DFT results

Crystal  Symmetry  Functional  Remark  Highest Γ-point phonon frequency [cm-1]
AgCd2FeTe4  Cm  SevenNet-l3i5 (machine-learned potential)  without LO-TO splitting  210